Calculations on MgZnCdSSe2 (space group Cc, #9) with PET-OMat-S+D3(BJ) (machine-learned potential) yield a transverse speed of sound in a polycrystal of 2.039 km/s and an elastic Debye temperature of 235.4 K. Calculations on Ba2Ni2In (space group R-3m, #166) with DFT-PBEsol yield a lowest optical phonon at the zone centre (negative if imaginary) of 36.37 cm⁻¹. With revTPSS, we obtain for MgTiN2 (space group R-3m, #166) a volume of 9.9 Å³ per atom. With rVV10, we obtain for InBi5S2Se2Te5 (space group Cm, #8) a formation energy of -0.31 eV per atom. With DFT-PBEsol, we obtain for Ag3Au3H4F2 (space group Cm, #8) (remark: without LO-TO splitting) a highest zone-center phonon of 1845 cm⁻¹. Calculations on Ca4OS3 (space group Pmn2_1, #31) ([100]–[010] shear strain: +1.2%) with DFT-HSE06 yield a mean distance to the nearest neighbour of 2.436 Å, a shortest distance from O to its first shell of neighbours of 2.270 Å and a longest distance from O to its first shell of neighbours of 2.337 Å. Calculations on defect chalcopyrite CdIn2Te4 (space group I-4, #82) (pressurized to 3 GPa) with DFT-r2SCAN yield a lattice constant a of 6.154 Å, a lattice constant c of 12.26 Å, a density of 6.100 g/cm³, a mean distance to the nearest neighbour of 2.777 Å, a shortest distance from In to its first shell of neighbours of 2.772 Å and a longest distance from In to its first shell of neighbours of 2.789 Å. As measured, CdIn2Te4 (defect chalcopyrite, I-4) at ambient pressure has a = 6.205, c = 12.41 Å (298 K) and a density of 5.9 g/cm³. Calculations on Sb (space group C2/m, #12) with r2SCAN+D3(BJ) yield a density of 6.602 g/cm³, a mean distance to the nearest neighbour of 2.908 Å, a lattice constant a of 7.502 Å, a lattice constant b of 4.300 Å, a lattice constant c of 4.545 Å and a β of the conventional cell of 123.3 °. Experimentally, Sb (R-3m) has a density of 6.69 g/cm³ (300 K). With PET-OMat-S (machine-learned potential), we obtain for MoTaC2 (space group P6_3/mmc, #194) a volume of 11.0 Å³ per atom. Calculations on KNaSr2Br6 (space group R3, #146) with DFT (LDA) yield a formation energy of -2.30 eV per atom. With DFT-PBEsol, we obtain for LiCo2IO6 (space group R3, #146) a shear modulus (Hill average) of 78.91 GPa, a Young's modulus (Hill average) of 201.3 GPa, an elastic constant C11 of 290.1 GPa, an elastic constant C12 of 142.6 GPa and an elastic constant C13 of 87.32 GPa. Calculations on InGa2AlSb4 (space group I-4, #82) (+1% uniaxial strain parallel to [110]) with DFT-r2SCAN yield a mean transverse strain of -0.244 %. With DFT-r2SCAN, we obtain for CdInGaSe2Te2 (space group C2, #5) a density of 5.353 g/cm³, a mean distance to the nearest neighbour of 2.550 Å, a lattice constant a of 8.574 Å, a lattice constant b of 11.46 Å, a lattice constant c of 6.158 Å and a β of the conventional cell of 133.3 °. With GFN1-xTB (tight binding), we obtain for TiSi3C4 (space group Pmm2, #25) an elastic Debye temperature of 768.2 K. With DFT-PBEsol, we obtain for Cs2GeF4Br2 (space group I4/mmm) a mean electronic relative permittivity of 2.367, a long-wavelength refractive index (mean over directions) of 1.538 and a birefringence (extraordinary less ordinary index) of 0.055. Calculations on BaInAl (space group I4/mmm, #139) with DFT-PBEsol yield a volume of 30.3 Å³ per atom.